DFT results

With r²SCAN + T-matrix and Boltzmann transport, we obtain for Pt$_{C}$ in zinc-blende carborundum (q = +1, S = 1/2, no scattering by free electrons or holes) (remark: this method missed its lab check on dopants that give free carriers; the defect's scattering is probably a little low; leaves out scattering by the defect's spin or reorientation) a threshold defect concentration (lowering the lattice thermal conductivity at 300 K by 10%) of 2.1e+18 cm⁻³ and a threshold defect concentration (lowering the lattice thermal conductivity at 300 K by 50%) of 3.4e+19 cm⁻³.